DFT results

According to r2SCAN, the (210) surface plane of Mg<sub>2</sub>Ir<sub>5</sub>GaB<sub>2</sub> (P4/mbm) (top layer Mg, then IrGa (out of Ir<sub>3</sub>Ga) and Mg) has a work function of 4.44 eV.

At the r2SCAN level, a (100)-oriented surface of cubic CdCu4Ho (F-43m) (2 Cu termination above Cd) shows a work function of 4.03 eV.

According to r2SCAN, the (311) surface plane of CuMnCr<sub>4</sub>Se<sub>8</sub> (F-43m) (top layer Se (out of 3 Se), then Cr, 3 Se and Se) has a work function of 5.69 eV.

According to r2SCAN, the (001) surface plane of Pr<sub>3</sub>Ag<sub>4</sub>Sn<sub>4</sub> (Immm) (top layer a half layer of Pr, then PrSn<sub>2</sub>) has a work function of 2.68 eV.

At the r2SCAN level, the (010) surface plane of Sc<sub>6</sub>N<sub>5</sub> (C2/m) (top layer a half layer of Sc<sub>2</sub>N, then Sc<sub>2</sub>N<sub>2</sub>) shows a work function of 2.64 eV.

At the r2SCAN level, the (101) surface plane of BaAgInGe<sub>2</sub> (I-4m2) (top layer a half layer of Ba, then Ag) shows a work function of 2.23 eV.

According to r2SCAN, the (100) surface plane of Heusler-type Mn<sub>3</sub>Si (top layer 2 Mn, then MnSi) has a work function of 3.82 eV.

At the r2SCAN level, the (011) surface plane of Ba<sub>3</sub>Al<sub>2</sub>SnSi (Imm2) (top layer Ba, then Ba and Si) shows a work function of 2.42 eV.

At the r2SCAN level, the (100) surface plane of MgZrZnGa (Pmmm) (top layer MgZr, then ZnGa) shows a work function of 4.05 eV.

At the r2SCAN level, the (010) surface plane of Y<sub>3</sub>Mg<sub>2</sub>Au<sub>3</sub>In (Amm2) (top layer Mg, then YAuIn) shows a work function of 3.52 eV.

According to r2SCAN, a (101)-oriented surface of tetragonal DyFe2Ge2 (I4/mmm) (a half-occupied layer of Dy termination above Fe) has a work function of 3.40 eV.

According to r2SCAN, the (001) surface plane of ThRh<sub>4</sub>B<sub>4</sub> (P4<sub>2</sub>/nmc) (top layer Th, then Rh<sub>2</sub>B<sub>2</sub>) has a work function of 2.11 eV.

According to r2SCAN, the (101) surface plane of Sc<sub>5</sub>Si<sub>2</sub>Te (I4/mcm) (top layer a half layer of Sc, then Sc and Si) has a work function of 3.05 eV.

At the r2SCAN level, the (10-11) surface plane of Ba<sub>3</sub>Ga<sub>2</sub>Al<sub>3</sub> (P6<sub>3</sub>/mmc) (top layer Al, then Ba) shows a work function of 2.06 eV.

According to r2SCAN, the (111) surface plane of Co<sub>2</sub>VAl (Fm-3m) (top layer Co, then Al) has a work function of 3.89 eV.

At the r2SCAN level, the (10-10) surface plane of Zr<sub>3</sub>Co<sub>2</sub>CuAl<sub>3</sub> (P-62m) (top layer ZrCuAl, then Al) shows a work function of 4.36 eV.

According to r2SCAN, the (110) surface plane of Ni<sub>5</sub>Al<sub>3</sub> (Cmmm) (top layer Ni, then Al) has a work function of 4.44 eV.

According to r2SCAN, the (100) surface plane of Y<sub>5</sub>Al<sub>3</sub>C<sub>4</sub> (P4/mbm) (top layer Y, then Al) has a work function of 2.82 eV.

According to r2SCAN, the (001) surface plane of YVOSe<sub>2</sub> (C2/m) (top layer Se, then V) has a work function of 5.62 eV.

At the r2SCAN level, the (100) surface of La6SnBi (P4/mmm) (ending in La2SnBi over 4 La) shows a work function of 2.64 eV.

According to r2SCAN, the (100) surface plane of W<sub>17</sub>O<sub>47</sub> (P2/m) (top layer O, then O, W and O) has a work function of 6.09 eV.

According to r2SCAN, the (100) surface of B2 NiGa (Pm-3m) (ending in half a plane of Ni over Ga) has a work function of 4.57 eV.

According to r2SCAN, the (100) surface plane of Ru<sub>2</sub>TiGe (Fm-3m) (top layer TiGe, then 2 Ru) has a work function of 3.61 eV.

At the r2SCAN level, the (100) surface plane of C15 TaCo<sub>2</sub> (Fd-3m) (top layer 2 Co, then Ta) shows a work function of 4.23 eV.